Task: estimate the r²SCAN+rVV10 result for cubic ScNiSb(110) on cubic Mg₃P₂(110).
Answer: work of separation 1.81 J/m², shortest distance across 2.33 Å and interface dipole 0.758 eV

Q: What does r²SCAN+rVV10 give for rhombohedral BaTiO₃(112̄0) on orthorhombic KCuO₂(110)?
A: The work of separation is 0.491 J/m² and the shortest distance across is 2.49 Å.

Q: What does r²SCAN+rVV10 give for CaF2-type NiSi₂(111) on cubic ZrC(100), lattice match 2?
A: The work of separation is 2.54 J/m², the shortest distance across is 1.90 Å and the contact potential is 0.484 eV.

Task: estimate the r²SCAN+rVV10 result for trigonal PtSe₂(0001) on hexagonal TaB₂(0001).
Answer: work of separation 2.20 J/m², shortest distance across 2.54 Å and contact potential 0.0185 eV

Q: What does r²SCAN+rVV10 give for I4/mcm Fe2B(101) on P-4m2 AlGaAs2(100) [zincblende (110)] (remark: this method failed a lab check: work of separation)?
A: The work of separation is 1.94 J/m².

Task: estimate the r²SCAN+rVV10 result for Pm-3n Mo3Si(100) on Pm-3m HfRu(100).
Answer: work of separation 4.88 J/m², shortest distance across 2.36 Å and contact potential -0.0749 eV

Q: What does r²SCAN+rVV10 give for 3C-Ag(100) on cubic CdSe(100) (remark: this method failed a lab check: work of separation)?
A: The work of separation is 0.859 J/m².

Task: estimate the r²SCAN+rVV10 result for F-43m BeTe(110) on Pnma Sb2Se3(100), fit 2.
Answer: work of separation 0.168 J/m², shortest distance across 2.42 Å and interface dipole 0.251 eV

Task: estimate the r²SCAN+rVV10 result for orthorhombic CaTiO₃(100) on cubic SrTiO₃(110), lattice match 3.
Answer: work of separation 2.75 J/m², shortest distance across 1.95 Å and interface dipole -0.0195 eV

Task: estimate the r²SCAN+rVV10 result for orthorhombic Sr₃Sn₂O₇(100) on cubic Ge(110), lattice match 2.
Answer: work of separation 0.743 J/m², shortest distance across 1.91 Å and interface dipole -2.78 eV

Task: estimate the r²SCAN+rVV10 result for Fm-3m Au(111) on Cmce BaB2Se6(001) (remark: this method failed a lab check: work of separation).
Answer: work of separation 0.567 J/m²

Task: estimate the r²SCAN+rVV10 result for orthorhombic BaPd(010) on cubic CdTe(110) (remark: this method failed a lab check: work of separation).
Answer: work of separation 1.18 J/m²

Q: What does r²SCAN+rVV10 give for I4/mmm Sr2TiO4(001) on P-4m2 Ga2AsP(100) [zincblende (110)], fit 2?
A: The work of separation is 0.942 J/m², the shortest distance across is 1.89 Å and the interface dipole is -3.02 eV.

Task: estimate the r²SCAN+rVV10 result for face-centered cubic Al(111) on trigonal TiTe₂(0001).
Answer: work of separation 0.602 J/m², shortest distance across 2.85 Å and contact potential -0.868 eV

Q: What does r²SCAN+rVV10 give for cubic SrTiO₃(110) on cubic AlAs(110)?
A: The work of separation is 1.70 J/m², the shortest distance across is 1.81 Å and the interface dipole is -1.94 eV.

Task: estimate the r²SCAN+rVV10 result for Cu3Au-type VIr₃(111) on tetragonal CoSn₂(110).
Answer: work of separation 3.17 J/m², shortest distance across 2.64 Å and contact potential 1.04 eV